Compound; System; Theory; Remark; Result
amorphous Ga-Zn-O with Ga:Zn = 1:1; "Zn atom (bonded to 4 O; 2.94 Å from the defect) at interstitial H (charge +1; as a hydroxyl; nearest metals Ga at 2.4 Å, Ga at 2.5 Å, Ga at 2.6 Å, Zn at 2.9 Å and Zn at 3.1 Å)"; r2SCAN; "not checked against measurements; a learned potential made the glass; includes a lasting rearrangement of the glass; without the cell's charged background, about 0.2 eV higher per unit of positive charge; with the core hole its sign may differ"; "ΔE_B(Zn 1s, initial state) with respect to the pristine-film Zn average -0.28 eV; initial-state contribution to the Zn 1s binding energy shift, referenced to the same atom with no defect present 0.02 eV"
CdTe; substitutional Ir on the Cd site; r2SCAN+rVV10 with HSE06 band edges; "a charge may not be stable; such peaks were too low in GaN"; PL band maximum ħω_max for radiative capture of a CBM electron in charge state +2 1.04 eV
hydroxylated wurtzite ZnO(0001) surface with 5.6 OH per nm² in bridge sites; "In atom (in CH3In; bonded to C, and to 3 O of the surface) of the adsorbed product of the step O-H* + O-InMe2* → (O)2InMe* + CH4 (earlier: InMe3 binds at O-H and loses Me as CH4), θ = 0.92 nm⁻²"; PBEsol ΔSCF on r2SCAN+rVV10 geometries; "not checked against measurements; the slab has an unscreened polarization field; the product may have lower forms"; ΔBE(In 3d5/2) vs. In bonded to 3 C in InMe3(g) -2.86 eV
OH-terminated amorphous InGaZnO₄ (6.9 OH nm⁻²); "band of the Ga-O stretch of OH bonded to Ga (the lower in wavenumber of 2 such; one mode per cell) at the reacting site before the step O-H* + TiCl4 → O-TiCl3* + HCl, 1.2 nm² per periodic cell"; rev-vdW-DF2; one small patch, and a learned potential made the glass; avg. bond length (stretching bonds) 1.840 Å